With PBEsol ΔSCF on r2SCAN+rVV10 geometries, we obtain for an N atom (bonded to H, C and Si, and to Si of the surface; donating an H bond to N; N-C 1.51 Å, N-Si 2.17 Å, N-surface Si 1.74 Å) of intact adsorbed SiH2(NHtBu)2 on β-Si3N4 (0001) surface without adsorbates (at a coverage of 0.67/nm²) (remark: not checked against measurements; the surface is metastable, as it has a lower form; partly dissociated, with a bond stretched by over 18%; at best metastable, as a reacted form is lower) a core-level N 1s binding-energy shift (relative to N bonded to H, C and Si in gaseous SiH2(NHtBu)2) of 0.29 eV.